Computed values

When Y2ScCrS6 in P21/c is calculated with r2SCAN and PBEsol+U, the electronic dielectric constant is 9.62, the ε$_{ionic}$ is 10.9, the refractive index (RI) is 3.10, the birefringence is 0.153, the below-bandgap Fresnel reflectance is 0.263 and the electronic polarizability volume is 35.7 Å³ per formula unit.

We ran r2SCAN and r2SCAN+rVV10 on triclinic AgCN$_{4}$H$_{4}$ in P$\bar{1}$ and found that its electronic dielectric constant is 3.56, its ε$_{ionic}$ is 3.30, its refractive index (RI) is 1.89, its birefringence is 0.462, its below-bandgap Fresnel reflectance is 0.094 and its electronic polarizability volume is 10.3 Å³ per formula unit.